## monoclinic VCo4Ni (space group C2/m, monoclinic)
r2SCAN results
remark: doubtful
density of states within about 0.4 eV of the Fermi level: 0.935 states/eV per atom
spin polarisation near the Fermi level: -52.02 %
largest spin moment on one atom: 1.832 μB
energy of mixing from VNi5 and VCo5 in the C2/m structure: 9.407 meV/atom

## orthorhombic RhNiCu2Al4 (space group Amm2, orthorhombic), neutral vacancy on the aluminum sublattice (site 2 of 2), cell size N_atoms = 32
PBEsol results
density of states within about 0.4 eV of the Fermi level: 0.336 states/eV per atom

## monoclinic ordered TaW1.5Mo0.5N3 (space group Cm, monoclinic), neutral tantalum-on-tungsten antisite (site 3 of 3), cell size N_atoms = 36
r²SCAN+D3(BJ) results
density of states within about 0.4 eV of the Fermi level: 0.434 states/eV per atom

## hexagonal HfTi6SiC4 (space group P-6m2, hexagonal), neutral vacancy on the titanium sublattice (site 2 of 3), cell size N_atoms = 48
HSE06 results
density of states within about 0.4 eV of the Fermi level: 0.315 states/eV per atom

## Hf2Ru6C (space group Fm-3m), neutral Ru vacancy, 36-atom cell
PBEsol results
density of states within about 0.4 eV of the Fermi level: 0.971 states/eV per atom

## monoclinic YbH2O2Cl (space group P2_1/m, monoclinic), hafnium substitutional on ytterbium, 12.5% Hf-doped
r2SCAN results
remark: doubtful
density of states within about 0.4 eV of the Fermi level: 1.873 states/eV per atom

## orthorhombic ordered Mg0.5Zn1.5LaAl2 (space group C222, orthorhombic)
WC results
density of states within about 0.4 eV of the Fermi level: 0.341 states/eV per atom

## rhombohedral LiBa5Nb4O15 (space group R-3m, rhombohedral), fluorine substitutional on oxygen (site 1 of 3), 1 out of 15
PBEsol results
density of states within about 0.4 eV of the Fermi level: 0.194 states/eV per atom

## Pd6AuSn12 (space group R-3)
optB86b-vdW results
remark: doubtful
density of states within about 0.4 eV of the Fermi level: 0.482 states/eV per atom

## hexagonal Zr4AuSnC2 (space group P-6m2, hexagonal)
v2-sregTM results
density of states within about 0.4 eV of the Fermi level: 0.530 states/eV per atom

## tetragonal ZrTa4C5 (space group I4/mmm, tetragonal), neutral vacancy on the tantalum sublattice (site 1 of 2), cell size N_atoms = 50
r2SCAN results
density of states within about 0.4 eV of the Fermi level: 0.256 states/eV per atom

## 3R-tantalum(IV) selenide, bismuth substitutional on tantalum, 6.25% Bi-doped
rVV10 results
density of states within about 0.4 eV of the Fermi level: 0.577 states/eV per atom

## tetragonal TaTiRu4Rh2Al4 (space group I4mm, tetragonal)
r2SCAN results
density of states within about 0.4 eV of the Fermi level: 0.281 states/eV per atom
energy of mixing from TiRu2RhAl2 and TaRu2RhAl2 in the P4mm structure: -15.06 meV/atom

## orthorhombic CaZnIn (space group Pnma, orthorhombic), neutral vacancy on the calcium sublattice, cell size N_atoms = 24
optB88-vdW results
density of states within about 0.4 eV of the Fermi level: 0.468 states/eV per atom

## rhombohedral Ti3AlC (space group R-3m, rhombohedral), molybdenum substitutional on aluminum, 1 out of 7
r2SCAN results
density of states within about 0.4 eV of the Fermi level: 0.563 states/eV per atom

## rhombohedral Hf4Cr3C2N5 (space group R3m, rhombohedral), zirconium substitutional on hafnium (site 3 of 4), 8.33% Zr-doped
LDA results
density of states within about 0.4 eV of the Fermi level: 0.426 states/eV per atom
spin polarisation near the Fermi level: 26.09 %
net spin moment of the cell: 16.16 μB
largest spin moment on one atom: 2.015 μB